Within HSE, Sc on La's site in hexagonal La2O3 (P-3m1) is found to have a nearest-neighbour distance dNN of Sc (neighbour: O), charge -2 of 1.98 angstrom and a Sc off-site displacement, q = -2 of 0.47 angstrom.
Sc on Zr's site in ZrO2 (Pca21) was studied in HSE, where its nearest-neighbour distance dNN of Sc (neighbour: O), charge +1 equals 2.01 angstrom, its Sc off-site displacement, q = +1 equals 0.30 angstrom, its nearest-neighbour distance dNN of Sc (neighbour: O), charge -1 equals 2.07 angstrom and its Sc off-site displacement, q = -1 equals 0.03 angstrom.
Within HSE, a Sc substitutional on Hf in baddeleyite-type HfO2 is found to have a nearest-neighbour distance dNN of Sc (neighbour: O), charge +2 of 2.00 angstrom, a Sc off-site displacement, q = +2 of 0.29 angstrom, a nearest-neighbour distance dNN of Sc (neighbour: O), charge +1 of 2.05 angstrom, a Sc off-site displacement, q = +1 of 0.20 angstrom, a nearest-neighbour distance dNN of Sc (neighbour: O), charge -1 of 2.05 angstrom and a Sc off-site displacement, q = -1 of 0.03 angstrom.
Within HSE, a Sc substitutional on Ce in fluorite CeO2 (remark: this charge state isn't settled) is found to have a nearest-neighbour distance dNN of Sc (neighbour: O), charge +3 of 2.07 angstrom and a Sc off-site displacement, q = +3 of 0.44 angstrom.
A Sc substitutional on Ta in B-Ta2O5 was studied in DD-RSH-CAM, where its nearest-neighbour distance dNN of Sc (neighbour: O), charge 0 equals 1.95 angstrom, its Sc off-site displacement, q = 0 equals 0.23 angstrom, its nearest-neighbour distance dNN of Sc (neighbour: O), charge -1 equals 1.99 angstrom, its Sc off-site displacement, q = -1 equals 0.17 angstrom, its nearest-neighbour distance dNN of Sc (neighbour: O), charge -2 equals 1.96 angstrom and its Sc off-site displacement, q = -2 equals 0.04 angstrom.